DFT results

formula & theory & shortest interatomic distance across the interface [angstrom] & interfacial dipole [eV] \\
\hline
B$_4$C(010) with a TaAs(101) overlayer & r2SCAN+rVV10 & 1.95 & 0.29 \\
CuAlS$_2$(101) with a ZrIr$_3$(110) overlayer & r2SCAN+rVV10 & 2.21 & -0.69 \\